First-principles data

formula, symmetry, case, functional, remark, result
isolated Mo adatom on Al(111), -, -, transition-state theory on r2SCAN+rVV10, this method missed its lab check on barriers; functionals disagree on its spin, "surface-diffusion hop rate per path, lowest-barrier direction, 25 °C 5.4e+10 s⁻¹; surface-diffusion hop rate per path, lowest-barrier direction, 100 °C 1.2e+11 s⁻¹"
GeAsSe, Pnna, F interstitial, DD-RSH-CAM, -, "d_min(F–As), q = +1 1.71 Å; d_min(F–Ge), q = -1 1.84 Å"
surface reaction CHC(CF3)O_ads → CHC(CF2)O_ads + F_ads on single-crystal Cu(111), -, -, harmonic transition-state theory on rev-vdW-DF2, this method missed its lab check on barriers, "log10(kf/s⁻¹) at 200 °C 2.9; log10(kf/s⁻¹) at 300 °C 4.6; log10(kf/s⁻¹) at 400 °C 5.9; log10(k_rev/s⁻¹) at 300 °C, per site at unit coverages 10.9"
dissociation of gaseous BCl2(OH2) into BCl2 and H2O, -, -, CCSD(T)//ωB97X-D3(BJ), not checked against measurements, BDE at 0 K 0.29 eV
interstitial O in amorphous Ga-Zn oxide (Ga:Zn = 1:2), -, "at a site where it rests at charge 0 as a peroxide ion, with O bonded to Ga at 1.90 Å, Zn at 2.08 Å, and O bonded to Zn at 1.92 Å, Zn at 1.98 Å", HISS, "a learned potential made the glass; not checked against measurements, and a related check on crystals missed; one site in one model", Ec − ε(0/2-) 1.40 eV; ε(0/2-) − Ev 2.05 eV
"t-ZrO2 (110) slab in vacuum (P42/nmc, 2 cation layers)", -, "indices in the a, b, c = 3.6, 3.6, 5.2 Å setting, adsorbate-free, no symmetry breaking allowed", LDA on r2SCAN+rVV10 geometries, not checked against measurements; keeps its phase only while its symmetry is held, surface energy γ (mean of both faces) 2.8 J/m²; energy difference E − Em (m: bulk monoclinic P21/c phase) 2394.4 meV per cation; magnitude of the vacuum-level step across the film 0.00 eV
surface reaction CHCO_ads → CHC_ads + O_ads on single-crystal Pt(111), -, -, r2SCAN+rVV10//rev-vdW-DF2, the same calculation in rev-vdW-DF2 missed its lab check, activation energy (Ea) relative to the adsorbed reactant state 2.73 eV
amorphous Al2O3 with 7.2×10¹⁴ OH/cm², -, "reaction O-H* + MoO2Cl2 → O-MoO2Cl* + HCl at a full inhibitor layer of hexanethiol (bound by HexSH + OH* → C6H13S* + H2O; 4.5 per nm²), 1.11 nm² supercell", r2SCAN+rVV10, not checked against measurements; one patch of a glass that a learned potential made; the slab has a lower form, "TS energy relative to separated reactants 1.01 eV; Ea from the adsorbed state 1.54 eV; final-state energy with products adsorbed, relative to reactants at infinite separation 0.52 eV; net reaction energy with reactants and products at infinite separation 0.38 eV"
amorphous In-Ga-Zn-O (In:Ga:Zn = 2:2:1), -, "O atom (bonded to 2 Ga and 1 Zn at 1.86 to 2.01 Å) (the higher in coupling of 2 such), quenched sample no. 1, free of defects", r2SCAN with semicore states, such values missed their lab check; a learned potential made the glass, ¹⁷O QCC (C_Q) 6.12 MHz
"aqueous conversion of [Ce(SO4)2(OH)(H2O)5]²⁻ (dodecahedral, doublet, ligand bound by 2 sulfuryl O) to [Ce(SO4)2(OH)(H2O)3]²⁻ (pentagonal bipyramidal, doublet, ligand bound by 3 sulfuryl O)", -, "balanced by liquid water; ligand, in any protonation state: sulfate", ωB97M-V/SMD//B3LYP-D4 with no outer waters, not checked against measurements, standard-state Gibbs free energy change (25 °C) -14.0 kJ mol⁻¹
bulk InP (F-43m) in which 3.7% of the indium sites are occupied by magnesium (impurity density 7.3×10²⁰ cm⁻³), -, "neutral dopants in a periodic supercell, lattice constants fixed at the undoped r2SCAN+rVV10 values, without SOC", LAK on r2SCAN geometries, the same calculation in HSE06 missed its lab check, calculated shift in bandgap energy from the undoped to the doped crystal (host-like band edges) 0.039 eV
clean Cu(111) vs. amorphous SiO2 with 4.1 OH/nm², -, "initial uptake of trimethylaluminium after the inhibitor bis(dimethylamino)dimethylsilane (100 Pa; a layer with a one-molecule gap in each cell wherever it stays), p_precursor = 10 Pa", transition-state theory on optB88-vdW//r2SCAN+rVV10 (no better than guessing on published processes), "r2SCAN+rVV10 missed its lab check on sticking probabilities; first steps on ideal surfaces, not a film's selectivity; one patch of a glass that a learned potential made; the limits are for a further step that takes 1 s or no time; the slab has a lower form; this approach missed its lab check on selectivity; uptake on Cu(111) may be too high; uptake on SiO2 may be too high", "lower bound on log10 of the ratio of uptake rates, Cu(111) to SiO2, at 150 °C -8.6; lower bound on log10 of the ratio of uptake rates, Cu(111) to SiO2, at 250 °C -7.5; lower bound on log10 of the ratio of uptake rates, Cu(111) to SiO2, at 350 °C -6.4; maximum log10 ratio of uptake rates, Cu(111) over SiO2, at 150 °C (upper bound) 0.1; maximum log10 ratio of uptake rates, Cu(111) over SiO2, at 250 °C (upper bound) 0.3; maximum log10 ratio of uptake rates, Cu(111) over SiO2, at 350 °C (upper bound) 0.5"
bond breaking in a free LaF molecule to give neutral La and F atoms, -, -, ωB97M-V//ωB97X-D3(BJ), "not checked against measurements; includes a large, rough spin-orbit shift; spin-contaminated; an atom's spin-orbit lowering may be too small", BDE at 0 K 6.66 eV
AlPt, P213, Pt vacancy, GGA-PBEsol, the same calculation in r2SCAN missed its lab check on diffusion in compounds, "activation energy for migration 2.38 eV; activation energy for diffusion (formation + migration), stoichiometric crystal at 300 °C 3.94 eV"
a-Si3N4 surface bearing 4.3 NH2 groups and 4.3 NH groups per nm², -, "reaction [C11H19O2]* + Mo(CO)6 → [C11H19O2]Mo(CO)5* + CO at a full inhibitor layer of 2,2,6,6-tetramethyl-3,5-heptanedione (enol) (bound by Hthd + NH2* → C11H19O2* + NH3; 1.7 per nm²), 1.16 nm² supercell", r2SCAN+rVV10, not checked against measurements; its edge-sharing tetrahedra may be unusually reactive; one patch of a glass that a learned potential made; the slab has a lower form, "TS energy relative to separated reactants 1.57 eV; Ea from the adsorbed state 2.00 eV; final-state energy with products adsorbed, relative to reactants at infinite separation 1.18 eV; net reaction energy with reactants and products at infinite separation 1.20 eV"
NaCl-type Al0.67Sc0.33N with In substituting 12.5% of the cations, -, "fully relaxed, single Al26Sc16In6N48 SQS", GGA-PBEsol, the same calculation in r2SCAN+rVV10 missed its lab check, ΔE vs. wurtzite (B4) 109.4 meV per formula unit